We ran DFT-HSE06 on a (001)-cut slab of LaZn2In (about 8 Å thick (on the ordered crystal's own axes), with Cd for the outermost In) and found that its work function φ is 3.62 eV. We ran rMS-RPBEl on the SrTl(110) surface [Pm-3m] (17.0 Å film) and found that its calculated energy band gap is 0.00 eV. When the CsVSe3(110) surface [C2221] (6.5 Å film) is calculated with DFT-r2SCAN, the E_surf is 0.15 J/m^2. We ran HSE03 on the (0001) surface of NbNi3 [P63/mmc] (6.4 Å film) and found that its calculated energy band gap is 0.00 eV. We ran DFT-PBEsol on a (100)-cut slab of Ti3PdAl2 (about 10 Å thick ({110} on the underlying tetragonal axes)) and found that its unit-cell parameter a is 4.158 Å, its cell length b is 11.74 Å, its average distance from each atom to its closest neighbor is 2.658 Å and its geometric thickness (center to center of the outermost atoms) is 7.542 Å. When the S_{N} defect in ZnHfN2 [I-42d] (1 in 16) is calculated with DFT-r2SCAN, the unit-cell parameter a is 4.763 Å, the unit cell dimension c is 9.785 Å, the average distance from the dopant site to its 4 nearest neighbors is 2.391 Å and the relative variation of the volume per atom is 3.264 %. When the Cl_{Te} defect in Cu2ZnAlTe4 [I-42m] (1 in 16) is calculated with r2SCAN+D3(BJ)-ATM, the substitution energy E_sub is -0.92 eV. When the Nb2Fe(100) surface [I4/mmm] (6.2 Å film) is calculated with DFT-r2SCAN, the calculated energy band gap is 0.00 eV.